Computed values

Task: estimate the ωB97M(2)//PBE0-D3(BJ) result for the gas-phase reaction Al(iPr-amd)Cl2 → Al(CH3)Cl2 + CH3CH(CH3)NCNCH(CH3)CH3 (iPr-amd: N,N'-diisopropylacetamidinate) (remark: the same calculation in ωB97M-V missed its lab check on main-group barriers; the saddle lies below the separated products; a bond opens before this saddle, over an unknown barrier).
Answer: activation enthalpy at 298 K (one step) 256.0 kJ/mol

Task: estimate the PBE0-D3(BJ) result for the gas-phase reaction B(OtBu)3 + H2O → B(OH)(OtBu)2 + tBuOH (remark: not checked against measurements; the barrier from the reactants' complex may be much higher).
Answer: enthalpy of activation, ΔH‡, at T = 298 K for a single step, with separated reactants as the zero of enthalpy 88.8 kJ/mol and single-step activation entropy from isolated reactants at T = 298 K, p = 1 bar -156 J/(mol K)

Task: estimate the ωB97M(2)//PBE0-D3(BJ) result for the gas-phase reaction Ti(C5Me5)(OiPr)3 → Ti(C5Me5)H(OiPr)2 + Me2CO (remark: not checked against measurements).
Answer: enthalpy of activation at 298 K (one step) 213.0 kJ/mol

Task: estimate the PW6B95-D3(BJ)//ωB97X-D3(BJ) result for the gas-phase reaction HfCp2Cl2 + Si(OH)(NH2)3 → Hf(OSi(NH2)3)Cp2Cl + HCl (second reactant: a molecular model of a silanol on nitride; surface modeled: silicon nitride) (remark: not checked against measurements; the saddle lies below the separated products).
Answer: activation enthalpy at 298 K relative to the separated reactants on the singlet surface -6.7 kJ/mol